Computed values

[r²SCAN+rVV10] tetragonal MoB(001) on orthorhombic AlGaN2(010) [wurtzite (10-10)] (remark: this method failed a lab check: work of separation): W_sep = 2.09 J/m2
[r²SCAN+rVV10] cubic LaBi(100) on cubic TaN(100): W_sep = 1.12 J/m2, shortest interatomic distance across the interface = 2.77 Å, work function difference (LaBi minus TaN) = 0.643 eV
[r²SCAN+rVV10] tetragonal BiOBr(001) on orthorhombic LaLuO3(100): W_sep = 0.319 J/m2, shortest interatomic distance across the interface = 2.91 Å, interfacial dipole energy = 0.0317 eV
[r²SCAN+rVV10] hexagonal WB2(0001) on rhombohedral SrSn2As2(0001): W_sep = 1.80 J/m2, shortest interatomic distance across the interface = 2.69 Å, work function difference (WB2 minus SrSn2As2) = 1.12 eV
[r²SCAN+rVV10] cubic CaO(100) on tetragonal PtS(101): W_sep = 1.04 J/m2, shortest interatomic distance across the interface = 2.24 Å, interfacial dipole energy = -2.21 eV
[r²SCAN+rVV10] cubic La2Zr2O7(110) on cubic LiI(110): W_sep = 0.514 J/m2, shortest interatomic distance across the interface = 1.82 Å, interfacial dipole energy = -1.09 eV
[r²SCAN+rVV10] cubic Ag(110) on orthorhombic Cu2HgSiS4(010) (remark: this method failed a lab check: work of separation): W_sep = 0.804 J/m2
[r²SCAN+rVV10] cubic Si(100) on hexagonal ZnO(11-20): W_sep = 1.94 J/m2, shortest interatomic distance across the interface = 1.71 Å, interfacial dipole energy = 0.491 eV
[r²SCAN+rVV10] SnSe(010) (Cmcm) on hexagonal AlN(10-10): W_sep = 0.960 J/m2, shortest interatomic distance across the interface = 2.26 Å, interfacial dipole energy = -0.0365 eV
[r²SCAN+rVV10] HfO2(010) (Pbca) on orthorhombic SrCaSi(001): W_sep = 1.34 J/m2, shortest interatomic distance across the interface = 2.25 Å, interfacial dipole energy = 1.44 eV
[r²SCAN+rVV10] Ru(0001)/MgF2(100) stack (remark: this method failed a lab check: a work of adhesion's change between two substrates): W_sep = 0.500 J/m2, W_adh (upper limit 2 × metal surface energy) = 0.505 J/m2, Young's contact angle = 148 deg
[r²SCAN+rVV10] cubic GeTe(110) on tetragonal HfSiO4(100): W_sep = 0.694 J/m2, shortest interatomic distance across the interface = 2.06 Å, interfacial dipole energy = 0.139 eV
[r²SCAN+rVV10] hexagonal Ti(0001) on hexagonal Nb5N6(0001): W_sep = 5.34 J/m2, shortest interatomic distance across the interface = 2.10 Å, work function difference (Ti minus Nb5N6) = 1.06 eV
[r²SCAN+rVV10] hexagonal LiNbO2(0001) on rhombohedral Ga2O3(0001): W_sep = 2.12 J/m2, shortest interatomic distance across the interface = 1.96 Å, interfacial dipole energy = -2.89 eV
[r²SCAN+rVV10] cubic NdSe(100) on cubic TbTe(100): W_sep = 1.23 J/m2, shortest interatomic distance across the interface = 2.84 Å, work function difference (NdSe minus TbTe) = -0.793 eV
[r²SCAN+rVV10] cubic Mo(100) on orthorhombic Cu2MgSiS4(110) (remark: this method failed a lab check: work of separation): W_sep = 2.68 J/m2
[r²SCAN+rVV10] orthorhombic WTe2(001) on cubic V(111): W_sep = 2.09 J/m2, shortest interatomic distance across the interface = 2.60 Å, work function difference (WTe2 minus V) = 0.799 eV
[r²SCAN+rVV10] P63/mmc PtSb(10-10) on C2/c Ta2O5(110) (remark: this method failed a lab check: work of separation): W_sep = 0.720 J/m2
[r²SCAN+rVV10] cubic Ag2O(110) on cubic ZnSe(110): W_sep = 1.05 J/m2, shortest interatomic distance across the interface = 1.93 Å, interfacial dipole energy = -0.660 eV
[r²SCAN+rVV10] P42/mnm MnF2(100) on P42/mnm SnO2(100), fit 2: W_sep = 2.22 J/m2, shortest interatomic distance across the interface = 2.02 Å, interfacial dipole energy = -0.479 eV
[r²SCAN+rVV10] I-42d CuAlTe2(110) on R-3m Sb2Te3(0001): W_sep = 0.182 J/m2, shortest interatomic distance across the interface = 2.90 Å, interfacial dipole energy = 0.447 eV
[r²SCAN+rVV10] orthorhombic GdGaO3(001) on cubic CsHgF3(110): W_sep = 1.64 J/m2, shortest interatomic distance across the interface = 1.92 Å, interfacial dipole energy = 0.614 eV
[r²SCAN+rVV10] cubic Al(110) on tetragonal CaMoO4(112) (remark: this method failed a lab check: work of separation): W_sep = 0.862 J/m2
[r²SCAN+rVV10] monoclinic CuAl(11-2) on cubic ZnSe2(110) (remark: this method failed a lab check: work of separation): W_sep = 1.73 J/m2
[r²SCAN+rVV10] trigonal V6C5(0001) on cubic Ca(111): W_sep = 2.69 J/m2, shortest interatomic distance across the interface = 2.44 Å, work function difference (V6C5 minus Ca) = 2.29 eV
[r²SCAN+rVV10] trigonal HfTe2(0001) on cubic Cu(111): W_sep = 1.04 J/m2, shortest interatomic distance across the interface = 2.55 Å, work function difference (HfTe2 minus Cu) = -0.162 eV
[r²SCAN+rVV10] cubic CaTe(100) on cubic GaP(110): W_sep = 0.314 J/m2, shortest interatomic distance across the interface = 2.79 Å, interfacial dipole energy = -0.651 eV
[r²SCAN+rVV10] cubic PrMg2(100) on cubic TaN(100): W_sep = 2.11 J/m2, shortest interatomic distance across the interface = 2.30 Å, work function difference (PrMg2 minus TaN) = 0.00438 eV
[r²SCAN+rVV10] Pm-3n Nb3Ge(110) on R-3m Sr3P2O8(01-12) (remark: this method failed a lab check: work of separation): W_sep = 1.58 J/m2
[r²SCAN+rVV10] Ni(111)/rutile-type TiO2(101) stack (remark: this method failed a lab check: a work of adhesion's change between two substrates): W_sep = 1.41 J/m2, W_adh (upper limit 2 × metal surface energy) = 1.41 J/m2, Young's contact angle = 115 deg; vs lab value: Ni on TiO2: work of adhesion = 1.76 J/m² (liquid metal, sessile drop)
[r²SCAN+rVV10] cubic LiCl(100) on cubic Li2S(111): W_sep = 0.374 J/m2, shortest interatomic distance across the interface = 2.44 Å, interfacial dipole energy = 0.504 eV
[r²SCAN+rVV10] Fm-3m NaCl(100) on Pm-3m Rb3AuO(100): W_sep = 0.339 J/m2, shortest interatomic distance across the interface = 2.24 Å, interfacial dipole energy = 1.29 eV